[r2SCAN meta-GGA] Pd9AgZn2 (P4/mmm), neutral vacancy on the Zn sublattice, 48-atom simulation cell, with respect to the elemental phases: defect formation energy = 2.5 eV
[r2SCAN-L] Ca3PClI2 (P4/mmm): energy of formation = -1.8 eV per atom
[DFT (PBEsol)] ZrTiGe (I4/mmm), W on the Ti site, 1 out of 10: density of states within about 0.4 eV of the Fermi level = 0.822 states/eV per atom
[r2SCAN+SOC] Ba2Ca2SbBiS (I4mm): volume = 36 Å³ per atom